Calculated properties

Task: estimate the DFT-HSE06 result for Ba3Tb2O5Cl2 in No. 139 ((110) plane strained biaxially by +2.4%, remaining dimensions unchanged).
Answer: maximum atom-resolved spin moment 5.861 μB

Q: What does BEEF-vdW give for Hg5Zn2Te7 in No. 166 (remark: doubtful: it includes the strain energy of another functional's geometry)?
A: The formation energy per atom is 0.0 eV per atom.

Task: estimate the DFT-PBEsol result for Cd3SbI3 in No. 6.
Answer: elastic Debye temperature θD 98.76 K

Task: estimate the r²SCAN+D4 result for C10H4As2S2 in No. 14.
Answer: direction-averaged hole mass mh (harmonic mean) 4.298 m_e